DFT results

Task: estimate the PET-OMat-S+D3(BJ) (machine-learned potential) result for vacancy-ordered double perovskite Rb2SnBr6 (Fm-3m) ((110)-plane biaxial strain: +3%).
Answer: volume 36 Å³/atom